TaNb2Au6Ga3 in Cmmm / MACE-MPA-0 (machine-learned potential) / K_0 124 GPa
Na₂TlInI₄ in P2/m, #10 / PBEsol / K_0 17 GPa